DFT results

When Ni on Si's site in Si2N2O in Cmc21 (charge +1, spin 5/2, about C1 symmetry, nucleus: Ni with 1 O at 1.75 Å and 3 N at 1.85 to 1.89 Å, part of the defect and with the most spin) is calculated with PBEsol on HSE06 geometries (remark: transition-metal guests' couplings missed their lab check; the orbital term is left out, and may be large), the ⁶¹Ni anisotropic hyperfine interaction constant b (A_∥ = a + 2b) is -3.86 MHz.
We ran hybrid DFT (HSE06) on Ni on Ti's site in tetragonal SrTiO3 in I4/mcm (charge -1, spin 1/2, about C1 symmetry, nucleus: Ni with 6 O at 1.90 to 2.06 Å, part of the defect and with the most spin) (remark: transition-metal guests' couplings missed their lab check; some of the distortion may be the host's own; the orbital term is left out, and may be large) and found that its ⁶¹Ni anisotropic hyperfine interaction constant b (A_∥ = a + 2b) is -72.1 MHz.